DFT results

Calculations on Ni2V2O7 in C2/c with r²SCAN+U yield an E_f of -1.9 eV/atom.
Calculations on the (123) surface of AlPO4 in P42/m with r2SCAN meta-GGA yield an E_vac − E_VBM of 7.0 eV.
With r²SCAN+U, we obtain for FeNi2F7 in P21 an E_f of -2.4 eV/atom.
Calculations on Ti2CoSe4 in C2/m with r2SCAN meta-GGA yield an E_f of -1.1 eV/atom.
With r2SCAN meta-GGA, we obtain for V2Al5C5 in P63/mmc a largest atom-resolved magnetic moment of 1.72 Bohr magnetons, a saturation magnetisation μ_0M_s of 0.00 T, an absolute value of the spin polarization at EF of 0.00 % and an energy gain of the FM state over the most stable alternative spin configuration of -180 meV per magnetic atom.
Calculations on GaMn4V3 in Im-3m with DFT (PBEsol) yield a shear modulus of 121 GPa and a tensile modulus of 309 GPa.
With r2SCAN meta-GGA, we obtain for Bi3O2SeSCl in I4mm an E_f of -0.8 eV/atom.
Calculations on Al2KSbO6 in C2/m with r²SCAN+rVV10 yield a density of 4.05 g/cm3, an energy above the convex hull of competing phases of 27 meV per atom and an E_coh of 5.41 eV/atom.